Simulation summary

* α-cristobalite SiO2(101) surface with 4.9 single silanol groups per nm², band of the O-H stretch of weakly hydrogen-bonded OH bonded to Si (the lower in wavenumber of 2 such; one mode per cell) at the reacting site after the step O-Hf(C5H5)(OH)2* + H2O → O-Hf(OH)3* + CpH (earlier: HfCp(NMe2)3 binds at O-H and loses NMe2 as HNMe2, then H2O replaces the grafted group's NMe2 with OH, releasing HNMe2 (twice)), computational cell 1.6 nm² in area: r2SCAN+rVV10 (remark: such values missed their lab check in r2SCAN+rVV10; the product may have lower forms; rough for a hydrogen-bonded group) fundamental frequency in the Morse oscillator model 3514 cm⁻¹